Computed values

Task: estimate the r2SCAN+rVV10 result for In₂MoS₂ in R3m.
Answer: hyperbolic bandwidth 0.00 eV, chroma in the L*a*b* color space 17, lightness index L* 81, CIELAB a* 6, b* 15 and plasma energy (minimum over polarisation directions) 2.76 eV

Task: estimate the r2SCAN+rVV10 result for MgGe₂Se₂ in P3̄m1.
Answer: volume per atom 23 Å3/atom

Q: What does r2SCAN give for LiMg₂Ge in Fm3̄m?
A: The hyperbolic bandwidth is 0.00 eV, the chroma in the L*a*b* color space is 14, the lightness index L* is 78, the CIELAB a* is 13, the b* is -5 and the plasma energy (minimum over polarisation directions) is 6.65 eV.

Q: What does PBEsol give for CsCl-type YTl?
A: The fully quasi-harmonic average linear thermal expansivity at 300 K using the PBEsol functional is 17.7 ppm/°C, the degree of compensation of positive thermal expansion by NTE modes at T = 300 K, calculated with PBEsol is 0.0 % and the PBEsol thermal expansion mismatch with 21 × 10⁻⁶/K (average linear coefficient at 300 K) is 4.9 ppm/°C.

Task: estimate the r2SCAN result for IrSiS in P2₁/c.
Answer: magnetization M 0.0 μB per atom

Q: What does HSE06 give for ZnGaBS₄ in I4̄?
A: The magnetization M is 0.0 μB per atom.

Task: estimate the HSE06+D3 result for Na₃SeF in Pm3̄m.
Answer: volume per atom 17 Å3/atom

Q: What does PBE give for Ca₂Pt₂Ge in Immm?
A: The E_form is -0.9 eV atom⁻¹.

Measurements on AgAlGeSe4 (phase not stated) find a band gap of 2.02 eV.
Task: estimate the HSE06 result for AgAlGeSe₄ in I4̄.
Answer: calculated band gap 2.5 eV

Task: estimate the r2SCAN+rVV10 result for As₄SeS₄ in C2/c.
Answer: volume per atom 26 Å3/atom

Task: estimate the r2SCAN result for Li2RhAl in Fm-3m.
Answer: E_form -0.2 eV atom⁻¹

Q: What does r2SCAN give for Cs₂NiP₂ in Cmcm?
A: The volume per atom is 30 Å3/atom.